Calculated properties

In3SbSe3Te3 (Pm) / PBE+D3(BJ) / density: 6.484 g/cm³ / mean distance to the nearest neighbour: 2.801 Å / lattice constant a: 7.119 Å / lattice constant b: 4.143 Å / lattice constant c: 9.742 Å / β of the conventional cell: 104.5 °